gaseous TaCl2Br, name: bromodichlorotantalum
functional: ωB97X-D3(BJ)
remark: a ground state's spin is unsure
zero-point energy: 0.079 eV